Computed values

formula & symmetry & system & method & remark & result \\
\hline
P-covered Rh(111) surface (atomic P adlayer) & - & simulation cell of 1.01 nm² in the surface plane & rev-vdW-DF2 & - & Φ at 7.9 adsorbates per nm² 5.23 eV; average QTAIM (Bader) charge per adsorbate at 7.9 nm⁻² 0.18 e; Φ at 9.9 adsorbates per nm² 5.20 eV; average QTAIM (Bader) charge per adsorbate at 9.9 nm⁻² 0.16 e; Φ at 11.9 adsorbates per nm² 5.20 eV; average QTAIM (Bader) charge per adsorbate at 11.9 nm⁻² 0.14 e \\
Cl adsorbed on clean W(110), coverage 4.7 nm⁻² & - & lateral cell area of 0.85 nm² & rev-vdW-DF2//r2SCAN+rVV10 & r2SCAN+rVV10 missed its lab check on level shifts & φ 4.51 eV; modification-induced work function change, ΔΦ -0.49 eV \\
Os & No. 194 & free-standing wire, 0.55 nm across and running along [10$\bar{1}$0],, 8-atom repeat unit & r2SCAN meta-GGA & this method missed its lab check on elements' work functions; magnetic here, unlike the bulk, perhaps spuriously & WF 4.70 eV \\
an adlayer of PF3 on Ni(111) & - & 0.85 nm² cell & rev-vdW-DF2 & - & Φ at 1.2 adsorbates per nm² 5.43 eV; average QTAIM (Bader) charge per adsorbate at 1.2 nm⁻² -0.02 e; Φ at 2.4 adsorbates per nm² 5.49 eV; average QTAIM (Bader) charge per adsorbate at 2.4 nm⁻² -0.01 e; Φ at 3.5 adsorbates per nm² 5.52 eV; average QTAIM (Bader) charge per adsorbate at 3.5 nm⁻² 0.00 e \\
an adlayer of atomic Al on Cu(111) & - & 0.9 nm² cell & rev-vdW-DF2 & lies above a mixture of thinner and denser layers in rev-vdW-DF2 & Φ at 11.1 adsorbates per nm² 4.50 eV; average QTAIM (Bader) charge per adsorbate at 11.1 nm⁻² 0.40 e \\
Cp/Ir(211) & - & simulation cell of 1.09 nm² in the surface plane & rev-vdW-DF2 & - & Φ at 3.7 adsorbates per nm² 3.67 eV; average QTAIM (Bader) charge per adsorbate at 3.7 nm⁻² -0.30 e \\
Cl adsorbed on clean Mo(100), coverage 15.2 nm⁻² & - & lateral cell area of 0.79 nm² & r2SCAN+rVV10 & a rebuilt layer, which a real surface needn't reach; r2SCAN+rVV10's magnetism here may be an artefact; this method missed its lab check on level shifts & φ 5.69 eV; modification-induced work function change, ΔΦ 1.54 eV \\
atomic Cl adlayer on Si-terminated C49-TiSi$_2$(021) (a < c < b) & - & simulation cell of 1.36 nm² in the surface plane & rev-vdW-DF2 & the surface itself rearranges & Φ at 8.8 adsorbates per nm² 5.58 eV; average QTAIM (Bader) charge per adsorbate at 8.8 nm⁻² -0.70 e \\
pseudomorphic Co on graphene & - & 2 monolayers & r2SCAN+rVV10 & - & work function (WF) 5.13 eV; nearest-neighbor distance from the first layer to substrate C 2.19 Å; QTAIM (Bader) charge per atom of the first layer 0.13 e; abs(m$_s$) per atom in the topmost layer, Hirshfeld partitioning 1.85 μB; d-band center of the top layer relative to the Fermi level -1.96 eV \\
TaN & No. 187 & free-standing wire, 0.44 nm across and running along [0001],, modeled as a periodic Ta$_2$N$_2$ cell of 4 atoms & PBEsol on rescaled r2SCAN geometries & this method missed its lab check on elements' work functions & WF 4.65 eV \\
F adlayer on the mixed Si/Ti-terminated Ti$_5$Si$_3$(0001) surface & - & simulation cell of 1.44 nm² in the surface plane & rev-vdW-DF2 & the surface itself rearranges; at best metastable in rev-vdW-DF2; the program warned about an electronic state; may be far too high, as forms that rebuild the surface were set aside & Φ at 18.1 adsorbates per nm² 6.18 eV; average QTAIM (Bader) charge per adsorbate at 18.1 nm⁻² -0.78 e \\
NiSi & No. 62 & freestanding 0.84-nm-thick (001)-oriented thin film, 12 atomic planes, both surfaces ending in Si 0.59 Å above the adjacent Ni plane as cut, ordered H overlayer adsorbed on the upper surface at a coverage of 5.9 atoms nm⁻² & r2SCAN meta-GGA & this method missed its lab check on elements' work functions & mean work function φ (upper and lower surfaces) 4.70 eV \\
an adlayer of tmeda on Si-terminated NiSi2(111) & - & 1.15 nm² cell, tmeda: tetramethylethylenediamine & rev-vdW-DF2 & lies above a mixture of thinner and denser layers in rev-vdW-DF2 & Φ at 1.7 adsorbates per nm² 2.78 eV; average QTAIM (Bader) charge per adsorbate at 1.7 nm⁻² -0.05 e \\
initially bare Ag(111), after adsorbing 20.8 Cl per nm² & - & 0.86 nm² cell & rev-vdW-DF2//r2SCAN+rVV10 & a rebuilt layer, which a real surface needn't reach; r2SCAN+rVV10 missed its lab check on level shifts & φ 5.92 eV; modification-induced work function change, ΔΦ 1.18 eV \\
CoSi & No. 198 & free-standing wire, 0.59 nm across and running along [111],, modeled as a periodic Co$_{10}$Si$_{10}$ cell of 20 atoms & r2SCAN meta-GGA & this method missed its lab check on elements' work functions; magnetic here, unlike the bulk, perhaps spuriously & WF 4.52 eV \\
Cr adatom on freestanding perfect graphene, biaxially stretched by 4% & - & adsorption configuration, supercell of 72 atoms excluding the adatom & r2SCAN+rVV10 & - & adatom-side work function 4.16 eV \\
adsorbed PF$_3$ on the Al/Co-terminated (110) surface of CoAl & - & simulation cell of 0.91 nm² in the surface plane & rev-vdW-DF2 & - & Φ at 1.1 adsorbates per nm² 5.25 eV; average QTAIM (Bader) charge per adsorbate at 1.1 nm⁻² -0.20 e; Φ at 2.2 adsorbates per nm² 5.41 eV; average QTAIM (Bader) charge per adsorbate at 2.2 nm⁻² -0.18 e; Φ at 3.3 adsorbates per nm² 5.49 eV; average QTAIM (Bader) charge per adsorbate at 3.3 nm⁻² -0.16 e \\
CoSi$_2$ & No. 225 & freestanding 0.75-nm-thick (110)-oriented thin film, 4-atomic-layer slab, ordered N adsorption on the top side at a coverage of 5 × 10¹⁴ atoms/cm² & r2SCAN meta-GGA & this method missed its lab check on elements' work functions & mean work function φ (upper and lower surfaces) 5.26 eV \\
MoSi$_2$ & No. 139 & free-standing wire, 0.77 nm across and running along [001],, modeled as a periodic Mo$_9$Si$_{18}$ cell of 27 atoms & PBEsol on rescaled r2SCAN geometries & this method missed its lab check on elements' work functions & WF 4.46 eV \\
epitaxial Ni strained to the in-plane lattice of Al(111) & - & 2 ML coverage & r2SCAN+rVV10 & - & work function (WF) 4.15 eV; nearest-neighbor distance from the first layer to substrate Al 2.42 Å; abs(m$_s$) per atom in the topmost layer, Hirshfeld partitioning 1.05 μB; d-band center of the top layer relative to the Fermi level -1.81 eV \\
an adlayer of NbCp on Si-terminated NbSi2(10-12) & - & 1.53 nm² cell & rev-vdW-DF2 & the surface itself rearranges; may be far too high, as forms that rebuild the surface were set aside & Φ at 3.3 adsorbates per nm² 3.87 eV; average QTAIM (Bader) charge per adsorbate at 3.3 nm⁻² 0.50 e; Φ at 3.9 adsorbates per nm² 3.72 eV; average QTAIM (Bader) charge per adsorbate at 3.9 nm⁻² 0.45 e \\
IrSi & No. 62 & free-standing wire, 0.42 nm across and running along [001],, modeled as a periodic Ir$_3$Si$_3$ cell of 6 atoms & PBEsol on rescaled r2SCAN geometries & this method missed its lab check on elements' work functions; partly reconstructed from the ideal cut; counted from a Fermi level inside its gap & WF 4.81 eV \\
CuAl$_2$ & No. 140 & free-standing wire, 1.35 nm across and running along [110],, modeled as a periodic Al$_{56}$Cu$_{28}$ cell of 84 atoms & RPBE on rescaled r2SCAN geometries & this method missed its lab check on elements' work functions & WF 4.14 eV \\
single V adatom on freestanding graphene with a divacancy passivated by 4 H atoms, one per edge atom & - & adsorption configuration, supercell of 74 atoms excluding the adatom & r2SCAN+rVV10 & - & adatom-side work function 4.15 eV \\
one Al atom on suspended graphene with a C mono-vacancy under 6% tensile biaxial strain & - & adsorption configuration, supercell of 71 atoms excluding the adatom & r2SCAN+rVV10 & - & adatom-side work function 4.83 eV \\
adlayer of RuCp on Ru/Si-terminated CsCl-type RuSi(110) & - & simulation cell of 1.7 nm² in the surface plane & rev-vdW-DF2 & a forced packing, past saturation & Φ at 4.7 adsorbates per nm² 3.92 eV; average QTAIM (Bader) charge per adsorbate at 4.7 nm⁻² -0.22 e \\
an adlayer of C6H6 on Si-terminated Mo3Si(110) & - & 2.03 nm² cell & rev-vdW-DF2 & - & Φ at 3.4 adsorbates per nm² 3.89 eV; average QTAIM (Bader) charge per adsorbate at 3.4 nm⁻² -0.20 e \\
Ta & No. 229 & freestanding 0.48-nm-thick (111)-oriented thin film, thickness of 5 atomic planes & RPBE on rescaled r2SCAN geometries & this method missed its lab check on elements' work functions & WF 3.55 eV \\
adsorbed CH on the Al/Sc-terminated (111) surface of Al$_3$Sc & - & simulation cell of 1.16 nm² in the surface plane & rev-vdW-DF2 & - & Φ at 0.9 adsorbates per nm² 4.45 eV; average QTAIM (Bader) charge per adsorbate at 0.9 nm⁻² -1.81 e; Φ at 3.4 adsorbates per nm² 3.91 eV; average QTAIM (Bader) charge per adsorbate at 3.4 nm⁻² -2.20 e \\
HCOO overlayer on Ru(0001) & - & simulation cell of 1.02 nm² in the surface plane & rev-vdW-DF2 & - & Φ at 6.9 adsorbates per nm² 3.77 eV; average QTAIM (Bader) charge per adsorbate at 6.9 nm⁻² -0.54 e; Φ at 7.9 adsorbates per nm² 3.67 eV; average QTAIM (Bader) charge per adsorbate at 7.9 nm⁻² -0.53 e; Φ at 8.8 adsorbates per nm² 5.14 eV; average QTAIM (Bader) charge per adsorbate at 8.8 nm⁻² -0.51 e \\
epitaxial Hf film lattice-matched in plane to the bare TaC(100) substrate & - & 3 ML coverage & r2SCAN+rVV10 & - & work function (WF) 4.20 eV; nearest-neighbor distance from the first layer to substrate C 2.26 Å; QTAIM (Bader) charge per atom of the first layer 0.44 e; abs(m$_s$) per atom in the topmost layer, Hirshfeld partitioning 0.53 μB; d-band center of the top layer relative to the Fermi level 1.75 eV \\
bare TiN(100) slab & - & inhibitor layer of diethyl disulfide (bound by Et2S2 → 2 C2H5S*), surface cell area 1.78 nm², 0.6 molecules nm⁻² & r2SCAN+rVV10 & - & E$_{vac}$ − E$_F$ 3.28 eV \\